DFT results

r2SCAN+rVV10//rev-vdW-DF2 predicts that MoHCp(CO) adsorbed on Mo(110) (remark: the same calculation in rev-vdW-DF2 missed its lab check) has an E_f (vs. Mo(s), CH4(g), H2O(g), H2(g)) of 4.65 eV.
HSE06 (relaxed in HSE06) predicts that interstitial F in amorphous InGaZnO4 of low density (4.75 g/cm³) (at a site where it rests at charge -1 as a fluoride ion, with F bonded to In at 2.09 Å, In at 2.26 Å, Fermi level at the conduction band minimum, against ½F2) (remark: a learned potential made the glass; not checked against measurements; one site in one model) has a formation energy of the defect in the -1 charge state of -3.61 eV.
optB88-vdW//rev-vdW-DF2 predicts that CH adsorbed on Rh(111) precovered with 11.9 O per nm² (1.01 nm² cell) (remark: the same calculation in rev-vdW-DF2 missed its lab check on clean surfaces) has an energy of formation from CH4(g) and H2(g) of 1.53 eV and a ΔΔE_ads vs. clean surface (positive = weaker binding) of 0.87 eV.
r2SCAN+rVV10//rev-vdW-DF2 predicts that CH3CC/Ru(10-15) (remark: the same calculation in rev-vdW-DF2 missed its lab check) has an energy of formation from CH4(g) and H2(g) of 1.93 eV.
optB88-vdW//rev-vdW-DF2 predicts that C2H5 adspecies on the Si termination of CoSi2(111) (remark: the same calculation in rev-vdW-DF2 missed its lab check) has an energy of formation from CH4(g) and H2(g) of 0.69 eV.
RPBE//rev-vdW-DF2 gives NH2N/Ir(111) (remark: the same calculation in rev-vdW-DF2 missed its lab check) an energy of formation from NH3(g) and H2(g) of 1.87 eV.
HSE06 (relaxed in HSE06) predicts that a substitutional nitrogen impurity (N_O) in amorphous In-Ga-Zn-O of composition In:Ga:Zn = 4:1:1 (fourfold O site in the pristine host with Zn at 2.02 Å and In at 2.16, 2.16 and 2.39 Å, EF = EC, ½N2 and ½O2 as references) (remark: a learned potential made the glass; not checked against measurements, and a related check on crystals missed; one site in one model) has a formation energy of the defect in the +1 charge state of 5.53 eV, a formation energy of the defect in the 0 charge state of 4.73 eV and a formation energy of the defect in the -1 charge state of 4.09 eV.
optB88-vdW//rev-vdW-DF2 gives CH3C(CH)(CH2)NH2 adsorbed on Mo/N-terminated β-Mo2N(001) (remark: the same calculation in rev-vdW-DF2 missed its lab check) a ΔEf (vs. CH4(g), NH3(g), H2(g)) of 1.86 eV.